Task: estimate the r2SCAN result for intermetallic ScCoGa (C2/m).
Answer: mean Bader basin volume (Sc) 11.2 Å³, mean Bader basin volume (Co) 17.5 Å³ and mean Bader basin volume (Ga) 18.8 Å³

Q: What does r2SCAN give for Ca2PtCu2 (Immm)?
A: The mean Bader basin volume (Ca) is 14.3 Å³, the mean Bader basin volume (Pt) is 31.3 Å³ and the mean Bader basin volume (Cu) is 19.6 Å³.

Task: estimate the r2SCAN result for L10 MnGa (P4/mmm).
Answer: mean Bader basin volume (Mn) 12.6 Å³ and mean Bader basin volume (Ga) 15.6 Å³

Q: What does r2SCAN give for Y2Ni2Al (Cmmm)?
A: The mean Bader basin volume (Y) is 15.9 Å³, the mean Bader basin volume (Ni) is 19.7 Å³ and the mean Bader basin volume (Al) is 24.9 Å³.

Task: estimate the r2SCAN result for the lithium yttrium chromium oxide LiYCr2O8 (I-4m2).
Answer: mean Bader basin volume (Li) 3.7 Å³, mean Bader basin volume (Y) 11.9 Å³, mean Bader basin volume (Cr) 6.9 Å³ and mean Bader basin volume (O) 15.4 Å³

Task: estimate the r2SCAN+rVV10 result for NaClO4·2H2O (P-1).
Answer: mean Bader basin volume (Na) 8.1 Å³, mean Bader basin volume (H) 2.1 Å³, mean Bader basin volume (Cl) 5.4 Å³ and mean Bader basin volume (O) 17.3 Å³

Task: estimate the r2SCAN result for the scandium gallium aluminum sulfide ScGa2AlS6 (C2/c).
Answer: mean Bader basin volume (Sc) 10.1 Å³, mean Bader basin volume (Ga) 12.4 Å³, mean Bader basin volume (Al) 4.8 Å³ and mean Bader basin volume (S) 26.8 Å³

Task: estimate the r2SCAN result for kappa-phase Zr9Mo4O3.
Answer: mean Bader basin volume (Zr) 17.3 Å³, mean Bader basin volume (Mo) 22.0 Å³ and mean Bader basin volume (O) 10.7 Å³

Q: What does r2SCAN give for intermetallic Ti2Ta2In (I4/mmm)?
A: The mean Bader basin volume (Ti) is 12.5 Å³, the mean Bader basin volume (Ta) is 20.6 Å³ and the mean Bader basin volume (In) is 25.0 Å³.

Task: estimate the r2SCAN result for the zirconium manganese silicide Zr2Mn3Si (P63/mmc).
Answer: mean Bader basin volume (Zr) 15.6 Å³, mean Bader basin volume (Mn) 15.5 Å³ and mean Bader basin volume (Si) 19.6 Å³

Task: estimate the r2SCAN+rVV10 result for the barium strontium cadmium arsenide BaSrCdAs2 (Cmc21).
Answer: mean Bader basin volume (Ba) 30.1 Å³, mean Bader basin volume (Sr) 19.6 Å³, mean Bader basin volume (Cd) 23.4 Å³ and mean Bader basin volume (As) 38.6 Å³

Task: estimate the r2SCAN+U+rVV10 result for Sr2FeO3Br (P4/nmm).
Answer: mean Bader basin volume (Sr) 16.6 Å³, mean Bader basin volume (Fe) 8.2 Å³, mean Bader basin volume (O) 14.0 Å³ and mean Bader basin volume (Br) 33.6 Å³

Task: estimate the r2SCAN result for the thorium cobalt carbide Th2CoC (Cmcm).
Answer: mean Bader basin volume (Th) 22.2 Å³, mean Bader basin volume (Co) 17.6 Å³ and mean Bader basin volume (C) 17.1 Å³

Task: estimate the r2SCAN result for the lanthanum yttrium rhodium germanide LaYRh2Ge4 (Immm).
Answer: mean Bader basin volume (La) 22.1 Å³, mean Bader basin volume (Y) 14.7 Å³, mean Bader basin volume (Rh) 20.2 Å³ and mean Bader basin volume (Ge) 19.8 Å³

Q: What does r2SCAN+rVV10 give for K2LiGdCl6 (Fm-3m)?
A: The mean Bader basin volume (K) is 24.1 Å³, the mean Bader basin volume (Li) is 3.5 Å³, the mean Bader basin volume (Gd) is 15.5 Å³ and the mean Bader basin volume (Cl) is 33.6 Å³.

Q: What does r2SCAN give for the thallium copper oxide TlCuO (I-4m2)?
A: The mean Bader basin volume (Tl) is 28.1 Å³, the mean Bader basin volume (Cu) is 16.1 Å³ and the mean Bader basin volume (O) is 12.8 Å³.

Q: What does r2SCAN give for intermetallic CaMg2Rh (Pnma)?
A: The mean Bader basin volume (Ca) is 15.5 Å³, the mean Bader basin volume (Mg) is 10.2 Å³ and the mean Bader basin volume (Rh) is 51.4 Å³.

Q: What does r2SCAN give for the manganese iron antimonide Mn4Fe2Sb3 (P-4m2)?
A: The mean Bader basin volume (Mn) is 13.3 Å³, the mean Bader basin volume (Fe) is 13.4 Å³ and the mean Bader basin volume (Sb) is 26.8 Å³.

Task: estimate the r2SCAN+rVV10 result for LiCa3Bi2H (Pnma).
Answer: mean Bader basin volume (Li) 3.7 Å³, mean Bader basin volume (Ca) 15.5 Å³, mean Bader basin volume (Bi) 55.1 Å³ and mean Bader basin volume (H) 13.3 Å³

Q: What does r2SCAN+rVV10 give for the sodium strontium cadmium arsenide Na2SrCdAs2 (Pmc21)?
A: The mean Bader basin volume (Na) is 10.5 Å³, the mean Bader basin volume (Sr) is 19.7 Å³, the mean Bader basin volume (Cd) is 23.9 Å³ and the mean Bader basin volume (As) is 41.6 Å³.

Q: What does r2SCAN+U give for Cs5Ce2Cl12 (C2/m)?
A: The mean Bader basin volume (Cs) is 38.4 Å³, the mean Bader basin volume (Ce) is 18.3 Å³ and the mean Bader basin volume (Cl) is 32.6 Å³.

Q: What does r2SCAN give for Fe5Rh (C2/m)?
A: The mean Bader basin volume (Fe) is 11.5 Å³ and the mean Bader basin volume (Rh) is 16.2 Å³.

Task: estimate the r2SCAN result for the uranium molybdenum boride UMoB4 (Cmmm).
Answer: mean Bader basin volume (U) 17.3 Å³, mean Bader basin volume (Mo) 12.7 Å³ and mean Bader basin volume (B) 8.3 Å³

Task: estimate the r2SCAN+rVV10 result for TaNiSe5 (Cmcm).
Answer: mean Bader basin volume (Ni) 10.4 Å³, mean Bader basin volume (Ta) 12.4 Å³ and mean Bader basin volume (Se) 25.4 Å³

Task: estimate the r2SCAN result for the lanthanum iron silicide LaFeSi2 (P-1).
Answer: mean Bader basin volume (La) 21.1 Å³, mean Bader basin volume (Fe) 14.1 Å³ and mean Bader basin volume (Si) 19.4 Å³

Q: What does r2SCAN give for Y3Ag2Zn9 (Immm)?
A: The mean Bader basin volume (Y) is 16.2 Å³, the mean Bader basin volume (Ag) is 20.9 Å³ and the mean Bader basin volume (Zn) is 17.8 Å³.

Q: What does r2SCAN+rVV10 give for IO3 (P-1)?
A: The mean Bader basin volume (I) is 11.9 Å³ and the mean Bader basin volume (O) is 13.8 Å³.

Task: estimate the r2SCAN result for BaCu2SbAs (P4/nmm).
Answer: mean Bader basin volume (Ba) 25.0 Å³, mean Bader basin volume (Cu) 15.6 Å³, mean Bader basin volume (Sb) 30.0 Å³ and mean Bader basin volume (As) 23.0 Å³

Q: What does r2SCAN+U+rVV10 give for the sodium calcium vanadium chloride NaCaVCl6 (P-31c)?
A: The mean Bader basin volume (Na) is 9.4 Å³, the mean Bader basin volume (Ca) is 13.1 Å³, the mean Bader basin volume (V) is 9.3 Å³ and the mean Bader basin volume (Cl) is 31.4 Å³.

Task: estimate the r2SCAN+rVV10 result for C24H22Br6N4O2Pt (P-1).
Answer: mean Bader basin volume (N) 14.2 Å³, mean Bader basin volume (H) 4.9 Å³, mean Bader basin volume (Pt) 16.1 Å³, mean Bader basin volume (C) 10.0 Å³, mean Bader basin volume (O) 19.2 Å³ and mean Bader basin volume (Br) 35.8 Å³

Q: What does r2SCAN give for intermetallic SrRhGa2 (R-3m)?
A: The mean Bader basin volume (Sr) is 20.6 Å³, the mean Bader basin volume (Rh) is 26.7 Å³ and the mean Bader basin volume (Ga) is 20.3 Å³.

Task: estimate the r2SCAN result for intermetallic Mg2Zn3Ga4 (Fmmm).
Answer: mean Bader basin volume (Mg) 6.7 Å³, mean Bader basin volume (Zn) 18.0 Å³ and mean Bader basin volume (Ga) 21.6 Å³